Calculated properties

Calculations on a lone Au atom on free-standing trigonal-prismatic (1H) monolayer MoS2 with two O replacing the stacked S pair of one column (where it lands, in a periodic sheet of 81 atoms) with r²SCAN+rVV10 yield an E_HOMO vs. vacuum level on the side with the atom of -5.32 eV and an E_LUMO vs. vacuum level on the side with the atom of -4.73 eV.
With HSE06+rVV10 on r²SCAN+rVV10 geometries, we obtain for one Cr atom on free-standing monolayer 1H-MoTe2 with one Te vacancy in the upper face (where it lands from above, in a periodic sheet of 62 atoms) an E_HOMO vs. vacuum level on the side with the atom of -5.14 eV and an E_LUMO vs. vacuum level on the side with the atom of -4.09 eV.
With HSE06+rVV10 on r²SCAN+rVV10 geometries, we obtain for single Zr atom on suspended 1H-MoS2 monolayer with three S-column vacancies surrounding a single ring (where it lands, in a periodic sheet of 75 atoms) an E_HOMO vs. vacuum level on the side with the atom of -5.67 eV and an E_LUMO vs. vacuum level on the side with the atom of -4.76 eV.
Calculations on Ag adatom on free-standing 1L 1H-WSe2 with a WSe6 nanopore (one W and all six Se bonded to it absent) (where it lands, in a periodic sheet of 74 atoms) with r²SCAN+rVV10 yield an E_HOMO vs. vacuum level on the side with the atom of -5.30 eV and an E_LUMO vs. vacuum level on the side with the atom of -4.94 eV.
Calculations on Na single atom + V_Se(top) in free-standing GaSe monolayer (where it lands from above, in a periodic sheet of 63 atoms) with r²SCAN+rVV10 yield an E_HOMO vs. vacuum level on the side with the atom of -4.28 eV and an E_LUMO vs. vacuum level on the side with the atom of -3.71 eV.
With HSE06+rVV10 on r²SCAN+rVV10 geometries, we obtain for one Cu atom on free-standing monolayer 1H-MoSe2 with a vacancy of one Mo and three of its Se neighbours (cut from the upper face) (where it lands from above, in a periodic sheet of 77 atoms) an E_HOMO vs. vacuum level on the side with the atom of -5.57 eV and an E_LUMO vs. vacuum level on the side with the atom of -4.86 eV.
Calculations on Ga single atom + V_Se(top) in free-standing GaSe monolayer (where it lands from above, in a periodic sheet of 63 atoms) with r²SCAN+rVV10 yield an E_HOMO vs. vacuum level on the side with the atom of -5.19 eV and an E_LUMO vs. vacuum level on the side with the atom of -4.42 eV.
Calculations on Pd adatom on free-standing 1L 1H-MoSe2 with a MoSe6 nanopore (one Mo and all six Se bonded to it absent) (where it lands, in a periodic sheet of 74 atoms) with HSE06+rVV10 on r²SCAN+rVV10 geometries yield an E_HOMO vs. vacuum level on the side with the atom of -5.65 eV and an E_LUMO vs. vacuum level on the side with the atom of -4.92 eV.